DFT results

ZnSrBaN$_2$ in I4mm by PET-OMat-S (machine-learned potential) -> Voigt–Reuss–Hill shear modulus 29.62 GPa, E$_{Hill}$ 75.76 GPa, C11 95.12 GPa, C12 29.91 GPa, C13 32.33 GPa, C33 143.1 GPa
IrAgCu2Al4 in P3m1 by PET-OMat-S (machine-learned potential) -> Voigt–Reuss–Hill shear modulus 45.74 GPa, E$_{Hill}$ 121.8 GPa, C11 201.5 GPa, C12 98.59 GPa, C13 71.24 GPa, C33 202.4 GPa
Pt$_2$NiCo$_6$Ti$_3$ in C2/m by MACE-MPA-0 (machine-learned potential) -> Voigt–Reuss–Hill shear modulus 111.9 GPa, E$_{Hill}$ 285.5 GPa, frequency of the highest optical mode at Γ in the computed cell 284.0 1/cm, alloy formation enthalpy from the P4/mmm parent compounds TiCo$_2$Pt and TiCo$_2$Ni 8.831 meV atom⁻¹, ν (Hill average) 0.276, longitudinal sound speed in the polycrystalline material 5.904 km s⁻¹
Cu$_3$Ni$_2$Sr in P6/mmm by PET-OMat-S (machine-learned potential) -> Voigt–Reuss–Hill shear modulus 43.74 GPa, E$_{Hill}$ 113.8 GPa, C11 131.9 GPa, C12 66.19 GPa, C13 72.20 GPa, C33 188.3 GPa
CuRh$_2$MgB in P4/mmm by GGA-PBEsol -> Voigt–Reuss–Hill shear modulus 78.61 GPa, E$_{Hill}$ 205.3 GPa, C11 384.2 GPa, C12 112.0 GPa, C13 73.90 GPa, C33 310.6 GPa
ordered W$_{0.2}$Mo$_{0.8}$C in P$\bar{6}$m2 by MACE-MPA-0 (machine-learned potential) -> Voigt–Reuss–Hill shear modulus 166.2 GPa, E$_{Hill}$ 436.6 GPa, C11 602.7 GPa, C12 238.9 GPa, C13 263.4 GPa, C33 800.1 GPa
AlLiRb$_2$F$_6$ in P$\bar{3}$m1 by PET-MAD-S 1.6 (machine-learned potential) -> Voigt–Reuss–Hill shear modulus 13.71 GPa, E$_{Hill}$ 35.89 GPa, C11 58.74 GPa, C12 22.59 GPa, C13 6.13 GPa, C33 96.50 GPa
ZnAuTiSi in Pmmm by PET-OMAD-S (machine-learned potential) -> Voigt–Reuss–Hill shear modulus 50.59 GPa, E$_{Hill}$ 134.8 GPa, ν (Hill average) 0.332, longitudinal sound speed in the polycrystalline material 4.607 km s⁻¹, polycrystalline transverse sound velocity 2.311 km s⁻¹, θ$_D$ from elastic constants 314.1 K
InCuTe$_2$ in R3m by PET-OMAD-S (machine-learned potential) -> Voigt–Reuss–Hill shear modulus 17.15 GPa, E$_{Hill}$ 45.81 GPa, C11 75.84 GPa, C12 37.23 GPa, C13 26.67 GPa, C33 85.15 GPa; vs lab value: InCuTe2 (chalcopyrite, I-42d): Young's modulus 64 GPa (ultrasound)
B$_2$NP in P3m1 by LDA -> Voigt–Reuss–Hill shear modulus 202.6 GPa, E$_{Hill}$ 469.6 GPa, C11 489.7 GPa, C12 87.77 GPa, C13 60.40 GPa, C33 682.9 GPa
CsSiTe$_3$ in P$\bar{1}$ by GGA-PBEsol -> Voigt–Reuss–Hill shear modulus 6.41 GPa, E$_{Hill}$ 16.42 GPa, ν (Hill average) 0.281, longitudinal sound speed in the polycrystalline material 2.103 km s⁻¹, polycrystalline transverse sound velocity 1.160 km s⁻¹
Hf5Co in P4/mmm by PET-OMat-S (machine-learned potential) -> Voigt–Reuss–Hill shear modulus 45.66 GPa, E$_{Hill}$ 119.7 GPa, C11 186.1 GPa, C12 61.18 GPa, C13 81.95 GPa, C33 133.3 GPa
IrRbTe$_2$ in P$\bar{3}$m1 by PET-OMAD-S (machine-learned potential) -> Voigt–Reuss–Hill shear modulus 26.55 GPa, E$_{Hill}$ 67.50 GPa, C11 102.9 GPa, C12 37.73 GPa, C13 27.18 GPa, C33 65.91 GPa
ordered InP$_{0.8}$Sb$_{0.2}$ in Imm2 by GGA-PBEsol -> Voigt–Reuss–Hill shear modulus 29.14 GPa, E$_{Hill}$ 75.29 GPa, ν (Hill average) 0.292, empirically estimated Vickers hardness 4.401 GPa, longitudinal sound speed in the polycrystalline material 4.434 km s⁻¹, polycrystalline transverse sound velocity 2.405 km s⁻¹
CsRb2Ir3Te6 in Cm by GGA-PBEsol -> Voigt–Reuss–Hill shear modulus 26.55 GPa, E$_{Hill}$ 67.45 GPa, ν (Hill average) 0.270, longitudinal sound speed in the polycrystalline material 3.285 km s⁻¹, polycrystalline transverse sound velocity 1.844 km s⁻¹
GaAl$_2$YN$_4$ in Pmm2 by PET-OMAD-S (machine-learned potential) -> Voigt–Reuss–Hill shear modulus 75.73 GPa, E$_{Hill}$ 196.9 GPa, ν (Hill average) 0.300, longitudinal sound speed in the polycrystalline material 7.638 km s⁻¹, polycrystalline transverse sound velocity 4.082 km s⁻¹, θ$_D$ from elastic constants 588.6 K
ordered Sr$_{0.5}$Ca$_{0.5}$Bi$_2$O$_4$ in Cm by MACE-MPA-0+D3(BJ) (machine-learned potential) -> Voigt–Reuss–Hill shear modulus 19.46 GPa, E$_{Hill}$ 48.92 GPa, frequency of the highest optical mode at Γ in the computed cell 652.6 1/cm, alloy formation enthalpy from the C2/m parent compounds SrBi$_2$O$_4$ and CaBi$_2$O$_4$ 4.802 meV atom⁻¹, ν (Hill average) 0.257
TaRbF$_6$ in Fm$\bar{3}$m by LDA -> Voigt–Reuss–Hill shear modulus 6.04 GPa, E$_{Hill}$ 16.65 GPa, C11 60.42 GPa, C12 4.21 GPa, C44 0.37 GPa
PdRb$_2$F$_3$Cl in Amm2 by GGA-PBEsol -> Voigt–Reuss–Hill shear modulus 10.19 GPa, E$_{Hill}$ 25.82 GPa, ν (Hill average) 0.267, longitudinal sound speed in the polycrystalline material 2.852 km s⁻¹, polycrystalline transverse sound velocity 1.607 km s⁻¹
BiBaRb in P4/nmm by PET-OMat-S+D3(BJ) (machine-learned potential) -> Voigt–Reuss–Hill shear modulus 6.08 GPa, E$_{Hill}$ 15.93 GPa, C11 22.07 GPa, C12 12.84 GPa, C13 7.61 GPa, C33 25.09 GPa
InTe in Immm by GGA-PBEsol -> Voigt–Reuss–Hill shear modulus 25.92 GPa, E$_{Hill}$ 66.29 GPa, frequency of the highest optical mode at Γ in the computed cell 159.9 1/cm, ν (Hill average) 0.279, longitudinal sound speed in the polycrystalline material 3.483 km s⁻¹, polycrystalline transverse sound velocity 1.929 km s⁻¹
Au$_2$AgKSe$_2$ in C2/m by PET-OMat-S (machine-learned potential) -> Voigt–Reuss–Hill shear modulus 4.28 GPa, E$_{Hill}$ 11.32 GPa, ν (Hill average) 0.323, longitudinal sound speed in the polycrystalline material 1.619 km s⁻¹, polycrystalline transverse sound velocity 0.828 km s⁻¹, θ$_D$ from elastic constants 87.91 K
MgAu2ZnIn in P3m1 by PET-MAD-S 1.6 (machine-learned potential) -> Voigt–Reuss–Hill shear modulus 25.37 GPa, E$_{Hill}$ 69.06 GPa, C11 116.1 GPa, C12 57.94 GPa, C13 58.41 GPa, C33 175.8 GPa
Na2Li2BaP2 in R-3m by PET-MAD-S 1.6 (machine-learned potential) -> Voigt–Reuss–Hill shear modulus 29.06 GPa, E$_{Hill}$ 68.43 GPa, C11 80.45 GPa, C12 16.92 GPa, C13 13.36 GPa, C33 70.91 GPa
ordered Ti$_3$In$_{0.5}$Ga$_{0.5}$ in P$\bar{6}$m2 by MACE-MPA-0 (machine-learned potential) -> Voigt–Reuss–Hill shear modulus 21.02 GPa, E$_{Hill}$ 59.57 GPa, C11 141.3 GPa, C12 135.5 GPa, C13 76.12 GPa, C33 216.2 GPa
Sn5Ge2Si3 in Imm2 by MACE-MPA-0 (machine-learned potential) -> Voigt–Reuss–Hill shear modulus 17.79 GPa, E$_{Hill}$ 48.17 GPa, ν (Hill average) 0.354, empirically estimated Vickers hardness 2.686 GPa, longitudinal sound speed in the polycrystalline material 4.007 km s⁻¹, polycrystalline transverse sound velocity 1.905 km s⁻¹
ordered CaZnSi$_{0.5}$Ge$_{0.5}$ in P$\bar{6}$m2 by PET-OMAD-S (machine-learned potential) -> Voigt–Reuss–Hill shear modulus 42.86 GPa, E$_{Hill}$ 101.7 GPa, C11 155.2 GPa, C12 29.52 GPa, C13 30.17 GPa, C33 54.57 GPa
Zn3PI3 in Pm by PET-OMAD-S (machine-learned potential) -> Voigt–Reuss–Hill shear modulus 16.98 GPa, E$_{Hill}$ 42.67 GPa, ν (Hill average) 0.256, longitudinal sound speed in the polycrystalline material 3.220 km s⁻¹, polycrystalline transverse sound velocity 1.843 km s⁻¹, θ$_D$ from elastic constants 198.8 K
SnZnTi$_2$ in I4/mmm by MACE-MPA-0 (machine-learned potential) -> Voigt–Reuss–Hill shear modulus 58.95 GPa, E$_{Hill}$ 150.8 GPa, C11 159.6 GPa, C12 80.49 GPa, C13 94.22 GPa, C33 171.4 GPa
Zr$_3$GeO$_8$ in Pmmm by rigid-ion Morse (force field) -> Voigt–Reuss–Hill shear modulus 110.9 GPa, E$_{Hill}$ 292.4 GPa, ν (Hill average) 0.318, longitudinal sound speed in the polycrystalline material 8.729 km s⁻¹, polycrystalline transverse sound velocity 4.509 km s⁻¹, θ$_D$ from elastic constants 655.9 K
IrAlS in Pmn21 by MACE-MPA-0 (machine-learned potential) -> Voigt–Reuss–Hill shear modulus 46.53 GPa, E$_{Hill}$ 122.8 GPa, ν (Hill average) 0.320, longitudinal sound speed in the polycrystalline material 4.568 km s⁻¹, polycrystalline transverse sound velocity 2.353 km s⁻¹, θ$_D$ from elastic constants 307.8 K
VHfTaN$_3$ in P$\bar{6}$ by SevenNet-0 (machine-learned potential) -> Voigt–Reuss–Hill shear modulus 54.84 GPa, E$_{Hill}$ 153.2 GPa, C11 280.4 GPa, C12 198.4 GPa, C13 204.2 GPa, C33 538.0 GPa